formula, symmetry, case, functional, remark, result
ordered Hf0.5Zr0.5O2, Pc, "F–N complex (F_O–N_O), polar orthorhombic phase, Hf and Zr in alternate (001) planes, charge -1, spin 1/2, on the O site with 1 Hf and 2 Zr at a mean 2.11 Å and the O site with 2 Hf and 2 Zr at a mean 2.19 Å, about C1 symmetry, nucleus: Zr with 7 O at 2.08 to 2.21 Å, 3.31 Å from the atom with the most spin", hybrid DFT (HSE06), not checked against measurements, quadrupolar coupling constant of ⁹¹Zr 11.4 MHz; quadrupolar asymmetry parameter ηQ 0.84
monoclinic ZrO2, P21/c, "Ge on Zr's site next to Ti on Zr's site, charge +1, spin 1/2, about C1 symmetry, nucleus: Zr with 7 O at 2.02 to 2.32 Å, 2.23 Å from the atom with the most spin", PBEsol on HSE06 geometries, "a lower, rearranged state exists", quadrupolar coupling constant of ⁹¹Zr -28.7 MHz; Voronoi spin population of the atom -0.005 electrons